DFT results

compound  space group  case  theory  mean density of states in a window of roughly ±0.2 eV centred on E_F [states/eV per atom]  strain energy per atom [meV atom⁻¹]  uniaxial normal stress (compression negative) [GPa]
Pd7Cd intermetallic  Fm-3m  +2.4% uniaxial deformation along [110], cell otherwise fixed  r²SCAN  1.381  6.216  5.121